First-principles data

* Ge(100) 2×1 with both atoms of every dimer bearing one Br, etch step (*Ge)2(*GeBr)GeBr + F(g) → (*Ge)2GeBrF + *GeBr• (F• breaking the Ge-Ge dimer bond), 1.28 nm² surface cell: r2SCAN+rVV10 (remark: its electronic state is in doubt; the saddle covers only a later part of the step) Ge-F separation at the saddle point (bond formed in the reaction) 1.78 Å, Ge···Ge separation in the transition state, a bond that is broken 2.80 Å, lower bound on the imaginary frequency of the first-order saddle point 65 cm^-1